{"compound": "K3Y3SnS8", "space_group": "R-3m", "method": "r²SCAN+rVV10", "average volume of potassium atoms by Bader partitioning [Å³]": 21.3, "average volume of yttrium atoms by Bader partitioning [Å³]": 14.4, "average volume of tin atoms by Bader partitioning [Å³]": 15.1, "average volume of sulfur atoms by Bader partitioning [Å³]": 33.3}
{"compound": "TiTa3O6", "space_group": "R-3", "method": "r²SCAN+U", "average volume of titanium atoms by Bader partitioning [Å³]": 7.2, "average volume of tantalum atoms by Bader partitioning [Å³]": 12.1, "average volume of oxygen atoms by Bader partitioning [Å³]": 13.8}
{"compound": "PaTcO5", "space_group": "C2/c", "method": "r2SCAN", "average volume of protactinium atoms by Bader partitioning [Å³]": 15.5, "average volume of technetium atoms by Bader partitioning [Å³]": 9.7, "average volume of oxygen atoms by Bader partitioning [Å³]": 14.1}
{"compound": "MgSe2O5 (magnesium diselenite)", "space_group": "Pbcn", "method": "r2SCAN", "average volume of magnesium atoms by Bader partitioning [Å³]": 4.8, "average volume of selenium atoms by Bader partitioning [Å³]": 13.8, "average volume of oxygen atoms by Bader partitioning [Å³]": 14.9}
{"compound": "SrNi2Al9", "space_group": "P6/mmm", "method": "r2SCAN", "average volume of strontium atoms by Bader partitioning [Å³]": 20.6, "average volume of nickel atoms by Bader partitioning [Å³]": 32.2, "average volume of aluminum atoms by Bader partitioning [Å³]": 13.9}
{"compound": "Ca6MgGa5", "space_group": "Cmmm", "method": "r2SCAN", "average volume of calcium atoms by Bader partitioning [Å³]": 15.3, "average volume of magnesium atoms by Bader partitioning [Å³]": 22.9, "average volume of gallium atoms by Bader partitioning [Å³]": 37.3}
{"compound": "LiAc2NpS6", "space_group": "P21/c", "method": "r2SCAN", "average volume of lithium atoms by Bader partitioning [Å³]": 3.7, "average volume of actinium atoms by Bader partitioning [Å³]": 24.5, "average volume of neptunium atoms by Bader partitioning [Å³]": 17.5, "average volume of sulfur atoms by Bader partitioning [Å³]": 29.5}
{"compound": "C22H20F4I2N4O2", "space_group": "P-1", "method": "r²SCAN+rVV10", "average volume of carbon atoms by Bader partitioning [Å³]": 9.4, "average volume of hydrogen atoms by Bader partitioning [Å³]": 5.9, "average volume of oxygen atoms by Bader partitioning [Å³]": 17.9, "average volume of nitrogen atoms by Bader partitioning [Å³]": 13.9, "average volume of iodine atoms by Bader partitioning [Å³]": 40.6, "average volume of fluorine atoms by Bader partitioning [Å³]": 14.9}
{"compound": "Co3Ni", "space_group": "P21/m", "method": "r2SCAN", "average volume of cobalt atoms by Bader partitioning [Å³]": 10.5, "average volume of nickel atoms by Bader partitioning [Å³]": 10.8}
{"compound": "SrRhGa2", "space_group": "Pnma", "method": "r2SCAN", "average volume of strontium atoms by Bader partitioning [Å³]": 18.5, "average volume of rhodium atoms by Bader partitioning [Å³]": 23.0, "average volume of gallium atoms by Bader partitioning [Å³]": 19.5}
{"compound": "K2Hf3OF12", "space_group": "R-3m", "method": "r2SCAN", "average volume of potassium atoms by Bader partitioning [Å³]": 19.6, "average volume of hafnium atoms by Bader partitioning [Å³]": 9.2, "average volume of oxygen atoms by Bader partitioning [Å³]": 12.6, "average volume of fluorine atoms by Bader partitioning [Å³]": 13.5}
{"compound": "InGa5I6", "space_group": "C2/m", "method": "r²SCAN+rVV10", "average volume of indium atoms by Bader partitioning [Å³]": 30.4, "average volume of gallium atoms by Bader partitioning [Å³]": 24.5, "average volume of iodine atoms by Bader partitioning [Å³]": 45.1}
{"compound": "Ba8AgAu5", "space_group": "I-4", "method": "r2SCAN", "average volume of barium atoms by Bader partitioning [Å³]": 31.7, "average volume of silver atoms by Bader partitioning [Å³]": 44.1, "average volume of gold atoms by Bader partitioning [Å³]": 44.7}
{"compound": "W2NiP3", "space_group": "C2/m", "method": "r2SCAN", "average volume of tungsten atoms by Bader partitioning [Å³]": 13.6, "average volume of nickel atoms by Bader partitioning [Å³]": 10.1, "average volume of phosphorus atoms by Bader partitioning [Å³]": 15.5}
{"compound": "CaLa2Au3", "space_group": "Cmmm", "method": "r2SCAN", "average volume of calcium atoms by Bader partitioning [Å³]": 14.7, "average volume of lanthanum atoms by Bader partitioning [Å³]": 22.2, "average volume of gold atoms by Bader partitioning [Å³]": 32.1}
{"compound": "Y3RhIr2", "space_group": "P4/mmm", "method": "r2SCAN", "average volume of yttrium atoms by Bader partitioning [Å³]": 13.9, "average volume of rhodium atoms by Bader partitioning [Å³]": 24.8, "average volume of iridium atoms by Bader partitioning [Å³]": 26.6}
{"compound": "Pd3InAl", "space_group": "P21/m", "method": "r2SCAN", "average volume of palladium atoms by Bader partitioning [Å³]": 19.6, "average volume of indium atoms by Bader partitioning [Å³]": 16.2, "average volume of aluminum atoms by Bader partitioning [Å³]": 7.2}
{"compound": "Sc4CoRh2Au", "space_group": "R-3m", "method": "r2SCAN", "average volume of scandium atoms by Bader partitioning [Å³]": 10.5, "average volume of cobalt atoms by Bader partitioning [Å³]": 19.4, "average volume of rhodium atoms by Bader partitioning [Å³]": 24.9, "average volume of gold atoms by Bader partitioning [Å³]": 25.8}
{"compound": "C22H12Br2N2O2", "space_group": "Pc", "method": "r²SCAN+rVV10", "average volume of carbon atoms by Bader partitioning [Å³]": 10.2, "average volume of hydrogen atoms by Bader partitioning [Å³]": 6.6, "average volume of oxygen atoms by Bader partitioning [Å³]": 15.7, "average volume of nitrogen atoms by Bader partitioning [Å³]": 12.0, "average volume of bromine atoms by Bader partitioning [Å³]": 34.4}
{"compound": "SrMg9Al3", "space_group": "C2/m", "method": "r2SCAN", "average volume of strontium atoms by Bader partitioning [Å³]": 22.0, "average volume of magnesium atoms by Bader partitioning [Å³]": 12.3, "average volume of aluminum atoms by Bader partitioning [Å³]": 51.2}
{"compound": "AgBiF4", "space_group": "I41/amd", "method": "r2SCAN", "average volume of silver atoms by Bader partitioning [Å³]": 18.9, "average volume of bismuth atoms by Bader partitioning [Å³]": 16.7, "average volume of fluorine atoms by Bader partitioning [Å³]": 13.7}
{"compound": "Mo3SnN", "space_group": "Pm-3m", "method": "r2SCAN", "average volume of molybdenum atoms by Bader partitioning [Å³]": 14.9, "average volume of tin atoms by Bader partitioning [Å³]": 19.3, "average volume of nitrogen atoms by Bader partitioning [Å³]": 8.3}
{"compound": "Ba4Ag3", "space_group": "R-3m", "method": "r2SCAN", "average volume of barium atoms by Bader partitioning [Å³]": 34.7, "average volume of silver atoms by Bader partitioning [Å³]": 44.2}
{"compound": "NiBiAs", "space_group": "P21/c", "method": "r2SCAN", "average volume of nickel atoms by Bader partitioning [Å³]": 12.9, "average volume of bismuth atoms by Bader partitioning [Å³]": 25.3, "average volume of arsenic atoms by Bader partitioning [Å³]": 21.2}
{"compound": "Sr4SBr6", "space_group": "P42/nmc", "method": "r²SCAN+rVV10", "average volume of strontium atoms by Bader partitioning [Å³]": 19.8, "average volume of sulfur atoms by Bader partitioning [Å³]": 45.4, "average volume of bromine atoms by Bader partitioning [Å³]": 40.2}
{"compound": "Sc4Ni2Ru", "space_group": "R-3m", "method": "r2SCAN", "average volume of scandium atoms by Bader partitioning [Å³]": 12.1, "average volume of nickel atoms by Bader partitioning [Å³]": 26.0, "average volume of ruthenium atoms by Bader partitioning [Å³]": 23.8}
{"compound": "Sc3MgPd4", "space_group": "R-3m", "method": "r2SCAN", "average volume of scandium atoms by Bader partitioning [Å³]": 10.7, "average volume of magnesium atoms by Bader partitioning [Å³]": 6.0, "average volume of palladium atoms by Bader partitioning [Å³]": 25.3}
{"compound": "Y3Cu6Sn5", "space_group": "Immm", "method": "r2SCAN", "average volume of yttrium atoms by Bader partitioning [Å³]": 16.3, "average volume of copper atoms by Bader partitioning [Å³]": 15.8, "average volume of tin atoms by Bader partitioning [Å³]": 25.3}
{"compound": "Ag6MnGeS8", "space_group": "F-43m", "method": "r2SCAN", "average volume of silver atoms by Bader partitioning [Å³]": 21.4, "average volume of manganese atoms by Bader partitioning [Å³]": 11.2, "average volume of germanium atoms by Bader partitioning [Å³]": 13.0, "average volume of sulfur atoms by Bader partitioning [Å³]": 25.0}
{"compound": "Sc4Co2RuGa", "space_group": "R-3m", "method": "r2SCAN", "average volume of scandium atoms by Bader partitioning [Å³]": 10.9, "average volume of cobalt atoms by Bader partitioning [Å³]": 20.2, "average volume of ruthenium atoms by Bader partitioning [Å³]": 25.7, "average volume of gallium atoms by Bader partitioning [Å³]": 24.2}
{"compound": "Sc4GaGeN2", "space_group": "P-6m2", "method": "r2SCAN", "average volume of scandium atoms by Bader partitioning [Å³]": 10.4, "average volume of gallium atoms by Bader partitioning [Å³]": 27.3, "average volume of germanium atoms by Bader partitioning [Å³]": 26.1, "average volume of nitrogen atoms by Bader partitioning [Å³]": 14.6}
{"compound": "PdCu2Au", "space_group": "Pmmn", "method": "r2SCAN", "average volume of palladium atoms by Bader partitioning [Å³]": 15.7, "average volume of copper atoms by Bader partitioning [Å³]": 10.8, "average volume of gold atoms by Bader partitioning [Å³]": 18.0}